Simulation summary

germanium monoxide (GeO) (space group Pca21), 2D sheet, 1L
functional: rVV10
cleavage energy Ecl: 0.37 J/m²

Ga2Al3P3Sb2 (space group Imm2), P_Ga[0] center, supercell of 30 atoms
functional: r²SCAN
mean radial displacement of the defect's first coordination shell (positive outward): 0.037 Å
maximum displacement of a host atom from its unrelaxed position: 0.239 Å

ScCr2Te4 (010) surface (space group C2/m), film thickness 9.9 Å
functional: HSE
remark: doubtful: it includes the strain energy of another functional's geometry
E_surf: 0.52 J/m²

La2Pd4P3 (space group I-4m2), (100) surface, 8.3 Å film
functional: r²SCAN
E_surf: 1.38 J/m²

Fe2Co2Al7 (space group C2/m)
functional: MVS
magnetic moment per atom: 0.47 μB/atom

AgTeF6 (space group Fm-3m)
functional: HISS
density of states N(E) averaged over approximately EF ± 0.4 eV: 0.170 states/eV per atom

Ti5ZnAl4 (space group P4/mmm), v_Zn[0] center, 40-atom supercell, referenced to the pure elements
functional: GGA-PBEsol
energy of formation: 2.24 eV

Mg2HgZnTe4 (space group P-4m2), Ga_Zn center, site fraction 1/4
functional: GGA-PBEsol
calculated E_LUMO − E_HOMO: 0.000 eV

Ti2FePt (space group P4/mmm)
functional: rev-vdW-DF2
remark: doubtful: it includes the strain energy of another functional's geometry
enthalpy of formation: -0.65 eV/atom

Ge2Si5 (space group C2/m)
functional: r2SCAN50
calculated largest spacing between adjacent energy levels near the Fermi level: 3.132 eV
calculated E_LUMO − E_HOMO: 3.132 eV

CaRhGe3 (space group I4mm), Mg substituting for Ca, 1 in 5
functional: r²SCAN
substitution energy: 2.27 eV

HgPtCl6 (space group C2/m), 2D sheet, 3 layers thick
functional: SCAN+rVV10
cleavage energy Ecl: 0.26 J/m²

VMoSiGe3 (space group Cm)
functional: PET-OMat-S (machine-learned potential)
enthalpy of formation: -0.18 eV/atom

CsFeF4 (space group P4/nmm), neutral Cs vacancy (site 1 of 2), 24-atom cell
functional: LAK
remark: not the ground state
calculated largest spacing between adjacent energy levels near the Fermi level: 1.173 eV
calculated E_LUMO − E_HOMO: 0.000 eV

WMo (space group P4/nmm), H_i[0] center, W-rich case, periodic cell with 32 atoms
functional: HSE
remark: doubtful: it includes the strain energy of another functional's geometry
energy of formation: 0.63 eV

Ti2TaCu6 (space group P6/mmm), Li_Cu center, Li doping level: 8.33%
functional: GGA-PBEsol
density of states N(E) averaged over approximately EF ± 0.4 eV: 0.561 states/eV per atom

AgCu8 (space group R-3), (0001) surface, 12.5 Å film
functional: r²SCAN
work function φ: 4.74 eV

Zr4Rh4InGa3 (space group Imm2)
functional: MVS
calculated bandgap: 0.00 eV

ScNi3PtAu (space group R3m)
functional: r²SCAN
enthalpy of formation: -0.49 eV/atom

Zr2Ta2MoC5 (space group C2/m), Mo_Ta[0] center, supercell of 30 atoms
functional: MS-B86bl
density of states N(E) averaged over approximately EF ± 0.4 eV: 0.279 states/eV per atom

MnZn2O3 (space group Cc), Se_O center (site 1 of 3), site fraction 1/18
functional: GGA-PBEsol
remark: doubtful: it relaxed to a cell whose proportions differ from the given one's by over 8%
cell spin magnetic moment: 0.074 μ_B
largest local magnetic moment (spin contribution): 3.932 μ_B

Zr5NbC5 (space group C2/m)
functional: GGA-PBEsol
compression modulus: 219 GPa

Cu2HgSnSeS3 (space group Cm)
functional: HSE
remark: doubtful: it includes the strain energy of another functional's geometry
enthalpy of formation: -0.39 eV/atom

Cu2CdGeSe3Te (space group Cm), Bi_Te center, site fraction 1/4
functional: optPBE-vdW
remark: doubtful: it includes the strain energy of another functional's geometry
substitution energy: 1.11 eV